Calculated properties

Ta-Ni-Al compound TaNiAl2 [P4/mmm, #123] by rev-vdW-DF2 -> cell volume per atom 14.2 Å³/atom